{"formula": "Y4NbN5", "sg": "No. 79", "xc": "HSE06", "computed band gap [eV]": 0.00}
{"formula": "SnLa2PbO6", "sg": "No. 146", "xc": "PBEsol0", "computed band gap [eV]": 4.59}